Within RPBE on r2SCAN geometries, Pt on W's site in WSi2 (space group I4/mmm) (rich limits set by the pure elements or spontaneous vacancies, ignoring other compounds) (remark: not checked against measurements; may not be converged with the cell's size) is found to have an E_sol(Pt), W-rich, μ_Pt = E_bulk(Pt) of 1.81 eV and an E_sol(Pt), Si-rich, μ_Pt = E_bulk(Pt) of 0.90 eV.
Within r²SCAN, interstitial Zn in amorphous Al₂O₃ (in charge state +2, EF = (E_VBM + E_CBM)/2, averaged over the most favourable site per cell) (remark: not checked against measurements; a learned potential made the glass) is found to have a solution energy relative to bulk Zn of 0.68 eV and a solution energy relative to a free Zn atom of -0.79 eV.
an extra Al atom in amorphous SiO2 of low density (charge +1, Fermi level at mid-gap, mean over cells' lowest sites) was studied in PBEsol on r2SCAN geometries (remark: not checked against measurements; the glass is a bond-switching model), where its solution energy relative to bulk Al equals 1.07 eV and its solution energy relative to a free Al atom equals -2.74 eV.
Within RPBE on r2SCAN geometries, interstitial Au in amorphous Ti₄₂C₁₇N₄₁ (initially placed in the largest voids and relaxed, averaged over sites) (remark: not checked against measurements; a learned potential made the glass) is found to have a solution energy relative to bulk Au of 1.48 eV.
Within PBEsol on r2SCAN geometries, substitutional silver on the nitrogen site in niobium nitride (Nb₂N) (space group P3̄1m, trigonal) (lowest of the nonequivalent sites, elemental-reference or zero-vacancy-energy bounds for the rich limits, equilibrium with other compounds disregarded) (remark: not checked against measurements) is found to have an E_sol(Ag), Nb-rich, μ_Ag = E_bulk(Ag) of 5.90 eV and an E_sol(Ag), N-rich, μ_Ag = E_bulk(Ag) of 9.12 eV.
Within RPBE on rescaled r2SCAN geometries, carbon in an interstitial position in Cu (space group Fm3̄m, cubic) (energetically preferred site, surrounded by 6 Cu, C chemical potential set by diamond) (remark: the same calculation in r2SCAN missed its lab check on heats of solution) is found to have a heat of solution without zero-point correction of 2.54 eV.
interstitial Mo in amorphous Ta₂O₅ (in charge state +5, EF = (E_VBM + E_CBM)/2, averaged over the most favourable site per cell) was studied in r²SCAN (remark: not checked against measurements; a learned potential made the glass), where its solution energy relative to bulk Mo equals -1.95 eV and its solution energy relative to a free Mo atom equals -7.57 eV.
Within r²SCAN, an extra Ru atom in amorphous SiO₂ with one OH group per six Si (in charge state +1, EF = (E_VBM + E_CBM)/2, averaged over the most favourable site per cell) (remark: not checked against measurements; the glass is a bond-switching model) is found to have a solution energy relative to bulk Ru of 4.05 eV and a solution energy relative to a free Ru atom of -2.22 eV.